initially bare (0001) surface of α-Al2O3 after O → 2 Cl exchange at 7.3 O sites per nm², reaction O(surface) + Cl2(g) → 2 Cl(surface) + 1/2 O2(g), periodic surface cell, 1.37 nm² in area by HSE06//r2SCAN+rVV10 (remark: not checked against measurements; a rebuilt layer, which a real surface needn't reach) -> average reaction energy from zero to this coverage 0.31 eV
vapor-phase conversion of MoCl4 into MoH(CH3O)Cl4 via CH3OH oxidative addition by ωB97M-V//ωB97X-D3(BJ) (remark: this method missed its lab check on activation energies) -> activation enthalpy ΔH‡ at 298 K for the singlet pathway from isolated reactants 212.5 kJ/mol
ZnSe (space group F-43m, #216), intrinsic SF on (111), 3% tensile strain normal to the plane, including the work done against the constant normal stress by PBEsol on r2SCAN geometries (remark: not checked against measurements) -> planar fault energy 13.5 mJ/m²
C (space group Fd-3m), F on C's site by r2SCAN with HSE06 band edges -> ZPL for capture of a valence-band hole (initial charge state -1) 3.63 eV, lattice relaxation energy for hole capture by the -1 charge state 0.03 eV, 300 K emission peak width (FWHM) for capture of a VBM hole by the -1 charge state 0.09 eV
an As dangling bond (backed by one As, one Ga and one In) near the interface of Al2O3 on As-terminated In0.5Ga0.5As(001), 1.4 Å into the In0.5Ga0.5As from interface 2, the lower As-terminated (001) face of In0.5Ga0.5As against Al2O3, total charge 0, reaction: among the atoms of As• + HCl, a step that breaks As-H and forms As-H by HISS (remark: one path at one site in one model; a more direct path may be much lower; the dangling bond's spin starts on another atom; not checked against measurements) -> transition-state energy, E_TS, with the bare neutral dangling bond and HCl in the gas phase as the energy zero 0.75 eV
wurtzite AlN with 12.5% Zn and 12.5% Sn on the cation sublattice, 0 GPa, Al36Zn6Sn6N48 quasirandom supercell, single configuration by hybrid DFT (HSE06) (remark: this method missed its lab check) -> calculated VBM–CBM gap (counting any defect levels) 2.71 eV
Sc(N(CH3)2)3 adsorbed on Al/Sc-terminated Al3Sc(111) by rev-vdW-DF2 -> minimum adsorbate–surface Sc–Al distance 2.89 Å, shortest scandium-scandium bond from adsorbate to surface 3.56 Å, minimum adsorbate–surface N–Sc distance 2.29 Å, r(Sc–N) within the adsorbate 2.28 Å, r(C–N) within the adsorbate 1.48 Å
bare Ru(0001), diethyl sulfide adsorbed, 1.01 nm² cell by transition-state theory on r2SCAN+rVV10 -> molecular desorption activation energy from the local Arrhenius slope at 250 °C 2.34 eV, log10(ν_des / s⁻¹) for desorption of the intact molecule at 250 °C 17.2, base-10 logarithm of the rate constant for desorption of the intact molecule in s⁻¹ at 150 °C -10.7, base-10 logarithm of the rate constant for desorption of the intact molecule in s⁻¹ at 250 °C -5.4, base-10 logarithm of the rate constant for desorption of the intact molecule in s⁻¹ at 350 °C -1.8, base-10 logarithm of the rate constant for desorption of the intact molecule in s⁻¹ at 450 °C 0.8
oxygen vacancy near the a-Al2O3/β-Ga2O3(-201) interface, 1.0 Å into the amorphous Al2O3 from interface 2, at a site bonded to 3 Al, Fermi level at the VBM of β-Ga2O3, against O2 molecules by HISS (remark: one site in one model; not checked against measurements) -> ΔE_f, charge state +1 2.21 eV, ΔE_f, charge state 0 6.99 eV
amorphous In-Ga-Zn-O (In:Ga:Zn = 1:1:2), In atom (neighbours O at 2.01, 2.10, 2.21, 2.23 and 2.28 Å; nearest metal Zn at 3.01 Å; 2.24 Å from the defect) at an O vacancy (charge +1; the missing O was bonded to 1 In, 1 Ga and 2 Zn; nearest metals Zn at 1.9 Å, Zn at 1.9 Å, In at 2.2 Å, Ga at 2.9 Å and Ga at 3.6 Å) by LAK on r2SCAN geometries (remark: a learned potential made the glass; it may ionize in a larger cell; this form is never the stable one in HSE06) -> s-like net spin within the atom's PAW radius 0.004 electrons, α minus β p-electron population in the atom's PAW sphere 0.009 electrons, d-orbital spin population in the atom's PAW sphere 0.009 electrons
polar orthorhombic (Pca21) Hf0.5Zr0.5O2 with Gd on 12.5% of the cation sites, Ce on 6.25% of the cation sites and compensating vacancies on 3.12% of the O sites, stress-free, one quasi-random Hf13Zr13Gd4Ce2O62 cell, lowest unconstrained path found for polarization reversal in 32 formula units by HSE06 on r2SCAN+rVV10 geometries (remark: the polar phase is strongly distorted; a more distorted form of the stress-free polar phase is lower; 4f levels left out) -> calculated VBM–CBM gap (at the transition state) 3.99 eV
amorphous In-Ga-Zn-O (In:Ga:Zn = 1:3:6), O atom (neighbours Ga at 1.86 Å (which has 4 O), Zn at 1.95 Å (4 O), Zn at 2.00 Å (3 O), Zn at 2.24 Å (4 O); 2.69 Å from the defect) at an O vacancy (charge 0; the missing O was bonded to 4 Zn; nearest metals Zn at 1.6 Å, Zn at 1.7 Å, Zn at 1.8 Å, Zn at 1.9 Å and Zn at 2.7 Å), broadening width 1 eV, energies corrected to reproduce the experimental peak in ZnO by LAK with a full core hole on r2SCAN geometries (remark: such values missed their lab check; a learned potential made the glass) -> photon energy at which the O K-edge absorption cross section first reaches 0.25 Mb 532.07 eV, O K-edge XAS centroid (528–548 eV) 538.47 eV, 1st peak energy in O K-XANES (of 3 peaks) 534.7 eV, hν at the 2nd of 3 O K-edge absorption maxima 538.0 eV, O K-edge absorption peak energy (3rd of 3 peaks) 542.6 eV
amorphous In-Ga-Zn-O (In:Ga:Zn = 2:2:1), O atom (neighbours Ga at 1.83 Å (which has 4 O), In at 2.20 Å (6 O), In at 2.27 Å (6 O); H at 2.10 Å; 2.1 Å from the defect) at interstitial H (charge 0; as H on metal; nearest metals In at 2.3 Å, Ga at 2.3 Å, In at 2.4 Å, Ga at 2.4 Å and Ga at 2.9 Å) by DFT (r2SCAN) (remark: a learned potential made the glass; this form is never the stable one in HSE06) -> isotropic component of the ¹⁷O hyperfine tensor -63.0 MHz, smallest-magnitude principal value of the ¹⁷O hyperfine tensor -42.0 MHz, principal ¹⁷O HFCC (middle in magnitude) -42.0 MHz, largest-magnitude principal component of the oxygen-17 hyperfine interaction -104 MHz
MoH/Mo(321) adsorption system by RPBE//rev-vdW-DF2 (remark: the same calculation in rev-vdW-DF2 missed its lab check) -> formation energy from bulk Mo and gaseous H2 -0.08 eV
solid Mo2(C8H18N2)3 (C8H18N2 has SMILES CC(C)[N-]CC[N-]C(C)C), C2/c phase, molecular solid, 2 formula units in each primitive cell by rev-vdW-DF2 (remark: this method missed its lab check on differences between like compounds; this functional's sublimation energies depend on the pseudopotentials) -> electronic sublimation energy (no vibrational corrections) 148.2 kJ/mol, Δ_subH at 298 K (approximated by static Δ_subE − 2RT) 143.3 kJ/mol, E(unrelaxed isolated molecule) − E(crystal per molecule) 152.3 kJ/mol, monomer relaxation energy E(optimized) − E(crystal geometry) -4.1 kJ/mol
quartz (SiO2) (space group P3221, #154), substitutional B impurity at the Si site (B_{Si}), charge 0, spin 1/2, about C1 symmetry, nucleus: Si with 4 O at 1.61 to 1.62 Å, 4.18 Å from the atom with the most spin by DD-PBE0 on HSE06 geometries (remark: the isotropic part lacks core polarization) -> isotropic HFCC of ²⁹Si 1.03 MHz, ²⁹Si dipolar hyperfine coupling T (A∥ = a_iso + 2T) -0.18 MHz
gaseous Zr(SH)2, name: bis(sulfanyl)zirconium by r2SCAN-D4//ωB97X-D3(BJ) (remark: the singlet is spin-contaminated, so the true gap may differ much; a ground state's spin is unsure) -> singlet energy relative to the triplet (without ZPE) 0.14 eV
4H-SiC (space group P63mc, #186), P-F pair (P_{Si}–F_{i}), ground-state structure at each charge state q by DFT (r2SCAN) (remark: not checked against measurements) -> Ω_rel at q = 0 6.4 Å3, rate of change of formation energy with (001) in-plane biaxial tensile strain at charge 0 -152 meV/%, rate of change of the formation energy with uniaxial-stress tensile strain along [100], q = 0, lowest value over orientations -66 meV/%, rate of change of the formation energy with uniaxial-stress tensile strain along [100], q = 0, highest value over orientations -50 meV/%
dissociation of adsorbed CH2CHCH2 into adsorbed CH2CHCH and H on the Al/Ir-terminated IrAl(110) surface by optB88-vdW//rev-vdW-DF2 (remark: not checked against measurements) -> reaction energy relative to isolated adsorbed species, without coadsorbate interactions 0.27 eV
SiO2 on the polar faces of 4H-SiC, C atom (bonded to 1 C at 1.66 Å and 3 Si at 1.92 to 1.93 Å; bonded to the added C; 5.8 Å into the 4H-SiC from the interface at the C face (000-1) of 4H-SiC) at C on Si's site (charge 0; 6.4 Å into the 4H-SiC from the interface at the C face (000-1) of 4H-SiC) in a stack by PBEsol ΔSCF on HSE06 geometries (remark: atoms' shifts narrowly missed their lab check; one small model of the interface) -> C 1s BE shift (reference: mean peak position inside defect-free 4H-SiC) 0.60 eV, initial-state contribution to the C 1s core-level shift relative to the mean line position inside defect-free 4H-SiC 0.71 eV, screening term in ΔE_B(C 1s), with the mean line inside the defect-free 4H-SiC taken as zero -0.11 eV
V + Pd system (two neutral atoms in free space), classical trajectories on the repulsive branch of the lowest potential curve found, at the stated c.m. energy by scalar-relativistic r2SCAN (remark: not checked against measurements) -> momentum transfer cross-section σ_mt at a collision energy of 100 eV 3.79 Å², momentum transfer cross-section σ_mt at a collision energy of 300 eV 2.42 Å², momentum transfer cross-section σ_mt at a collision energy of 1000 eV 1.37 Å², momentum transfer cross-section σ_mt at a collision energy of 3000 eV 0.713 Å²
gas-phase dissociative electron attachment e⁻ + nPrSH → nPr⁻ + SH, parent molecule: 1-propanethiol by B2GP-PLYP-D3(BJ)//ωB97X-D3(BJ) (remark: not checked against measurements) -> thermochemical onset at 0 K 3.18 eV
the reaction Ti(N(CH3)2)Cl2* → Ti(N(CH3)2)Cl* + Cl* on N/Ti-terminated TiN(100) by harmonic transition-state theory on RPBE//rev-vdW-DF2 -> log10 k_fwd (s⁻¹) at 200 °C 2.9, log10 k_fwd (s⁻¹) at 300 °C 4.6, log10 k_fwd (s⁻¹) at 400 °C 5.9, log10 of the reverse rate constant in s⁻¹ at 300 °C, per site at unit coverages 8.6
bare β-Si3N4(10-10), Hf atom (in Cl2Hf; bonded to 2 Cl, and to 3 N of the surface) of reacted HfCl4 (split into Cl2Hf (on N and Si) and 2 × Cl (on Si)), coverage 0.76 per nm² by r2SCAN+rVV10 (remark: other products may be lower) -> distance from Hf to its nearest bonded Cl neighbour 2.32 Å, length of the longest hafnium–chlorine bond 2.73 Å, minimum adsorbate–substrate bond length d(Hf–N) 2.00 Å, d_max(Hf–N) to the surface 2.35 Å, vertical position with respect to the top non-H surface atom prior to adsorption 1.4 Å
gas-phase dissociative electron attachment e⁻ + TiCl3(NEtMe) → TiCl2(NEtMe) + Cl⁻ by r2SCAN-D4//ωB97X-D3(BJ) (remark: not checked against measurements) -> thermochemical onset at 0 K 0.84 eV
single Cu adatom at a close-packed step on Cu(100) with Al in every other edge site by r2SCAN+rVV10 (remark: the added element's arrangement is assumed) -> d_NN(Cu) at the step foot 2.38 Å, QTAIM charge at the foot of the step 0.01 e, magnitude of the Hirshfeld-partitioned spin moment at the step foot 0.00 μ_B
SiF2N(CH3)2* on Si-terminated t-WSi2(112) by optB88-vdW//rev-vdW-DF2 (remark: the same calculation in rev-vdW-DF2 missed its lab check) -> formation energy relative to CH4(g), NH3(g), SiH4(g), HF(g) and H2(g) -2.95 eV
tetragonal (P42/nmc) HfO2 with Mg on 3.12% of the cation sites and compensating vacancies on 1.56% of the O sites, clamped to the polar phase's (111) plane at +3% biaxial strain, in its own lowest orientation, one quasi-random Hf31MgO63 cell by r2SCAN+rVV10 (remark: the tetragonal cell is distorted, and is tetragonal only on average) -> calculated density 10.064 g cm⁻³, effective polar phonon frequency 216 1/cm
perovskite SrTiO3, (111) film at +3% biaxial strain, space group Cc, pseudocubic axes a ≤ b ≤ c, single domain at 0 K and fixed strain by r2SCAN+rVV10 with PBEsol's Born charges and ε∞ (remark: this method missed its lab check; the cell is polar, so this may be a frozen ferroelectric's response; omits the quantum motion that keeps real SrTiO3 non-polar) -> ⟨ε_s⟩ 89.8, through-thickness static relative permittivity 62.6, total (electronic + ionic) dielectric constant along a 58.5, static dielectric constant along b 105, total (ionic + electronic) dielectric constant in the c direction 106
m-HfO2, Ru in an interstitial position (Ru_{i}), charge -1, spin 1/2, about C1 symmetry, nucleus: Hf with 7 O at 2.11 to 2.29 Å and 1 Ru at 2.72 Å, 2.72 Å from the atom with the most spin by hybrid DFT (HSE06) (remark: hardly checked against measurements for such a metal; this charge is never the stable one; the isotropic part lacks core polarization) -> isotropic hyperfine coupling constant of ¹⁷⁷Hf -6.95 MHz, ¹⁷⁷Hf anisotropic hyperfine parameter b (A∥ = a + 2b) -0.49 MHz
monoclinic ZrO2 (space group P21/c), Ge on Zr's site by r2SCAN with HSE06 band edges (remark: the carriers may be the host's own; a charge may not be stable; a further charge may be stable) -> highest stable charge q 2 e
isolated Na atom on suspended defect-free single-layer h-BN, strained 2% biaxially in tension, relaxed adsorption geometry by r2SCAN+rVV10 (remark: this method missed its lab check) -> out-of-plane distance from the centre plane of the sheet 3.66 Å